Simulation summary

Compound	Space group	Case	Method	Remark	Result	experimental value
In₆GaP₇	Imm2, orthorhombic	neutral P monovacancy (VP) (site 1 of 4), 28-site supercell	r2SCAN	doubtful	calculated widest DOS gap near the Fermi level EF 0.549 eV	-
chalcopyrite cadmium germanium phosphide	-	B at the Ge position (BGe), 1-in-8 replacement	HSE06	-	calculated widest DOS gap near the Fermi level EF 1.804 eV; calculated ε(lowest unoccupied) − ε(highest occupied) 0.000 eV	undoped CdGeP2 (chalcopyrite, I-42d): band gap = 1.72 eV (298 K, direct)